compound	space group	system	theory	remark	result
A15 PdTi3	-	Cu_{Pd}, 1 in 8	DFT-r2SCAN	-	a-axis length 5.033 Å; average of the 12 shortest interatomic distances from the doping site 2.801 Å; volumetric strain based on volume per atom -0.464 %
Au5Ag2In3	C2/c	-	r²SCAN+SOC	-	density of electronic states g(E) within roughly 0.4 eV on either side of the Fermi level 0.294 states/eV per atom
trigonal Bi4SiTe7	P-3m1, no. 164	Pb_{Bi} (site 2 of 2), 6.25% Pb	DFT-HSE06	-	calculated largest energy gap near the Fermi level 0.669 eV; calculated HOMO-LUMO gap 0.000 eV
tetragonal InPt8	I4/mmm, no. 139	(001) slab, 3.9 Å film	DFT-PBEsol	-	density of electronic states g(E) within roughly 0.2 eV on either side of the Fermi level 1.258 states/eV per atom
tetragonal Al5Ni2TaTi2	P4/mbm, no. 127	(101) slab, 5.3 Å film	DFT-r2SCAN	-	work function Φ 4.3 eV
monoclinic As2GaIn5Sb4	Cm, no. 8	-	SCAN	doubtful: it includes the strain energy of another functional's geometry	ΔE_f -0.2 eV atom⁻¹
orthorhombic Ag5Sn	Cmmm, no. 65	(100) slab, 4.2 Å film	DFT-r2SCAN	-	average nearest-neighbour interatomic distance 2.843 Å; slab thickness d between the centres of the outermost atoms 2.622 Å; closest atom–atom distance 2.799 Å
tetragonal Cu4Mo	I4/mmm, no. 139	-	r²SCAN+SOC	-	density of electronic states g(E) within roughly 0.2 eV on either side of the Fermi level 0.401 states/eV per atom
monoclinic Br5Fr2Na3	C2/m, no. 12	(010) slab, 9.3 Å film	DFT-r2SCAN	-	specific surface energy 0.2 J/m²
monoclinic GeNiRuSi	P2_1, no. 4	(100) slab, 4.6 Å film	DFT-PBEsol	-	work function Φ 4.5 eV
monoclinic InS3Sc	P2_1/m, no. 11	-	HSE06+D3	-	calculated band gap 2.8 eV
tetragonal CuIr2O6	P4_2/mnm, no. 136	-	DFT-PBEsol	-	ΔE_f -0.8 eV atom⁻¹
tetragonal BrClLi2	P-4m2, no. 115	Te_{Br}, 1 in 8	PBEsol+SOC	-	net magnetic moment of the simulation cell (spin only) 0.998 Bohr magnetons; largest on-site spin moment 0.397 Bohr magnetons; largest orbital moment magnitude on any atom 0.373 Bohr magnetons
Au2Ni4Si7	-	(001)-oriented film, about 8 Å thick, with Pd for the outermost Ni	DFT-r2SCAN	-	calculated band gap 0.0 eV
monoclinic In4Sn5	C2/m, no. 12	-	DFT-PBEsol	-	density of electronic states g(E) within roughly 0.2 eV on either side of the Fermi level 0.478 states/eV per atom
V2Sn	I4/mmm	(101) surface, 12.1 Å film	DFT (LDA)	doubtful: it includes the strain energy of another functional's geometry	specific surface energy 2.2 J/m²